Simulation summary

## a-HfO2 with a surface OH coverage of 6.7 per nm², bis(cyclopentadienyl)dimethylhafnium adsorbed on a full inhibitor layer of bis(dimethylamino)dimethylsilane (bound by SiMe2(NMe2)2 + H* → SiC4H12N* + C2H7N; 1.7 per nm²), less one molecule per cell,, A = 1.19 nm², P = 10 Pa
transition-state theory on HSE06-D3(BJ)//r2SCAN+rVV10 results
remark: not checked against measurements; one patch of a glass that a learned potential made; with estimated vibrations
log10 θ_mol,eq (fractional, non-reactive) at 250 °C: -0.9

## clean C54-TiSi2(001), tetrakis(dimethylamido)hafnium adsorbed on a full inhibitor layer of 3-hexyne (bound by hexyne → C6H9* + H*; 2.6 per nm²), A = 1.57 nm², P = 10 Pa
transition-state theory on optB88-vdW//r2SCAN+rVV10 results
remark: not checked against measurements; the slab has a lower form; with estimated vibrations
log10 θ_mol,eq (fractional, non-reactive) at 250 °C: -8.1

## clean Mo(110), Mo(CO)6 adsorbed on a full inhibitor layer of (dimethylamino)trimethylsilane (bound by SiMe3(NMe2) → SiC5H14N* + ½ H2; 2.0 per nm²), less one molecule per cell,, A = 1.54 nm², P = 10 Pa
transition-state theory on rev-vdW-DF2//r2SCAN+rVV10 results
remark: not checked against measurements; the adsorbed molecule has taken so much charge that it has all but reacted; with estimated vibrations
log10 θ_mol,eq (fractional, non-reactive) at 250 °C: 0.0

## a-SiO2 with a surface OH coverage of 4.1 per nm², ZrCl4 adsorbed on a full inhibitor layer of (dimethylamino)trimethylsilane (bound by SiMe3(NMe2) + H* → SiC3H9* + C2H7N; 2.8 per nm²), A = 1.45 nm², P = 10 Pa
transition-state theory on ωB97M-V//r2SCAN+rVV10 results
remark: not checked against measurements; one patch of a glass that a learned potential made; the slab has a lower form; with estimated vibrations
log10 θ_mol,eq (fractional, non-reactive) at 250 °C: -7.0

## Si(100) (2×1) reconstructed surface with every dimer atom capped by one H, trimethoxy(propyl)silane adsorbed, A = 1.18 nm², P = 10 Pa
transition-state theory on HSE06-D3(BJ)//r2SCAN+rVV10 results
remark: not checked against measurements
log10 θ_mol,eq (fractional, non-reactive) at 250 °C: -8.6

## a-Ta2O5 with a surface OH coverage of 4.7 per nm², MoO2Cl2 adsorbed on a full inhibitor layer of butylphosphonic acid (bound by BuPO3H2 + OH* → PC4H10O3* + H2O; 4.7 per nm²), A = 1.27 nm², P = 10 Pa
transition-state theory on r2SCAN+rVV10 results
remark: not checked against measurements; one patch of a glass that a learned potential made; the slab has a lower form; with estimated vibrations
log10 θ_mol,eq (fractional, non-reactive) at 400 °C: -9.7

## clean Pt(111), tricarbonyl(1,3-cyclohexadiene)ruthenium adsorbed, A = 1.07 nm², P = 10 Pa
transition-state theory on rev-vdW-DF2//r2SCAN+rVV10 results
remark: this method missed its lab check on desorption; its electronic state is in doubt; the adsorbed molecule has a nearly broken bond
log10 θ_mol,eq (fractional, non-reactive) at 250 °C: 0.0

## Cu2O(100) with 5.6 bridging OH per nm² (a model of copper's native oxide), dicarbonyl(cyclopentadienyl)cobalt adsorbed, 1.43 nm² cell, gas at 10 Pa
transition-state theory on HSE06-D3(BJ)//r2SCAN+rVV10 results
remark: not checked against measurements
log10 θ_mol,eq (fractional, non-reactive) at 250 °C: -5.7

## amorphous Si3N4 with surface densities of 4.3 NH2 and 4.3 NH per nm², bis(tert-butylimido)bis(dimethylamido)molybdenum adsorbed on a full inhibitor layer of acetic acid (bound by AcOH + NH2* → C2H3O2* + NH3; 4.3 per nm²), A = 1.16 nm², P = 10 Pa
transition-state theory on r2SCAN+rVV10 results
remark: not checked against measurements; crowded by its periodic images; one patch of a glass that a learned potential made; the slab has a lower form; with estimated vibrations
log10 θ_mol,eq (fractional, non-reactive) at 250 °C: -7.6

## fluorine-functionalized amorphous Al2O3 at a coverage of 7.2 F/nm², tricarbonyl(trimethylenemethane)ruthenium adsorbed, A = 1.11 nm², P = 10 Pa
transition-state theory on optB88-vdW//r2SCAN+rVV10 results
remark: not checked against measurements; one patch of a glass that a learned potential made; the slab has a lower form
log10 θ_mol,eq (fractional, non-reactive) at 250 °C: -3.0

## clean Ru(0001), bis(ethylcyclopentadienyl)ruthenium adsorbed on a full inhibitor layer of 1,2-ethanedithiol (bound by ethanedithiol → C2H5S2* + ½ H2; 3.2 per nm²), A = 1.57 nm², P = 10 Pa
transition-state theory on optB88-vdW//r2SCAN+rVV10 results
remark: not checked against measurements; with estimated vibrations
log10 θ_mol,eq (fractional, non-reactive) at 250 °C: -6.6

## a-TiO2 with a surface OH coverage of 4.1 per nm², H2 adsorbed on a full inhibitor layer of aniline (bound by aniline + OH* → C6H6N* + H2O; 2.7 per nm²), A = 1.46 nm², P = 10 Pa
transition-state theory on HSE06-D3(BJ)//r2SCAN+rVV10 results
remark: r2SCAN+rVV10 missed its lab check on layers' densities and losses; one patch of a glass that a learned potential made
log10 θ_mol,eq (fractional, non-reactive) at 250 °C: -7.3

## hydroxylated monoclinic ZrO2(-111), with 4.5 bridging OH per nm², tricarbonyl(trimethylenemethane)ruthenium adsorbed on a full inhibitor layer of butanethiol (bound by BuSH + OH* → C4H9S* + H2O; 3.0 per nm²), 1.33 nm² cell, gas at 10 Pa
transition-state theory on ωB97M-V//r2SCAN+rVV10 results
remark: not checked against measurements; with estimated vibrations
log10 θ_mol,eq (fractional, non-reactive) at 250 °C: -4.7

## clean Cu(111), (cyclopentadienyl)tris(dimethylamido)hafnium adsorbed on a full inhibitor layer of ethanol (bound by EtOH → C2H5O* + ½ H2; 4.7 per nm²), less one molecule per cell,, A = 1.48 nm², P = 10 Pa
transition-state theory on rev-vdW-DF2//r2SCAN+rVV10 results
remark: not checked against measurements; the inhibitors move aside, over an unknown barrier; with estimated vibrations
log10 θ_mol,eq (fractional, non-reactive) at 250 °C: -9.4

## bare TiN(100) surface, tetrakis(dimethylamido)zirconium adsorbed on a full inhibitor layer of bis(dimethylamino)dimethylsilane (bound by SiMe2(NMe2)2 → SiC4H12N* + C2H6N*; 1.1 per nm²), A = 1.78 nm², P = 10 Pa
transition-state theory on r2SCAN+rVV10 results
remark: not checked against measurements; with estimated vibrations
log10 θ_mol,eq (fractional, non-reactive) at 250 °C: -7.6

## amorphous WO3 with an OH density of 4.1 nm⁻², as a model of native W oxide, bis(cyclopentadienyl)dihydridomolybdenum adsorbed, A = 1.46 nm², P = 10 Pa
transition-state theory on rev-vdW-DF2//r2SCAN+rVV10 results
remark: not checked against measurements; one patch of a glass that a learned potential made
log10 θ_mol,eq (fractional, non-reactive) at 250 °C: -3.0

## clean W(110), tetrakis(dimethylamido)hafnium adsorbed on a full inhibitor layer of trimethoxy(phenyl)silane (bound by SiPh(OMe)3 → SiC9H13O3* + ½ H2; 1.3 per nm²), A = 1.48 nm², P = 10 Pa
transition-state theory on r2SCAN+rVV10 results
remark: not checked against measurements; with estimated vibrations
log10 θ_mol,eq (fractional, non-reactive) at 250 °C: -5.6

## Ge(100)-(2×1), with one H on each dimer atom, SiH3Cl adsorbed, 1.28 nm² cell, gas at 10 Pa
transition-state theory on ωB97M-V//r2SCAN+rVV10 results
remark: not checked against measurements
log10 θ_mol,eq (fractional, non-reactive) at 250 °C: -8.4

## AlN(0001), with NH2 on three in four of the top Al atoms and NH3 on the rest, carrying the product of Ru(tmm)(CO)3 → Ru(tmm)(CO)2* + CO, H2 adsorbed, 1.00 nm² cell, gas at 10 Pa
transition-state theory on optB88-vdW//r2SCAN+rVV10 results
remark: not checked against measurements; the polar slab has an unscreened field; the precursor's own reaction is doubtful
log10 θ_mol,eq (fractional, non-reactive) at 250 °C: -6.8

## fully OH-covered 4H-SiC(0001) with one OH on each top Si site, MoCl5 adsorbed, A = 0.98 nm², P = 10 Pa
transition-state theory on HSE06-D3(BJ)//r2SCAN+rVV10 results
remark: not checked against measurements; on the hexagonally stacked one of this polytype's two terraces
log10 θ_mol,eq (fractional, non-reactive) at 250 °C: -7.9

## a-InGaZnO4 with a surface OH coverage of 6.9 per nm², MoO2Cl2 adsorbed on a full inhibitor layer of butanethiol (bound by BuSH + OH* → C4H9S* + H2O; 5.2 per nm²), A = 1.16 nm², P = 10 Pa
transition-state theory on r2SCAN+rVV10 results
remark: not checked against measurements; one patch of a glass that a learned potential made; the slab has a lower form; with estimated vibrations
log10 θ_mol,eq (fractional, non-reactive) at 400 °C: -10.0